DFT results

| formula | space group | case | theory | q_Bader(Cr) [e] | μ(Cr) [Bohr magnetons] | relaxation volume [Å^3] | minimum Cr-C distance [angstrom] |
|---|---|---|---|---|---|---|---|
| trigonal Ta2C (tantalum hemicarbide) | P-3m1, #164 | chromium-on-tantalum substitution | r2SCAN | 0.76 | 2.13 | -3.7 | 2.12 |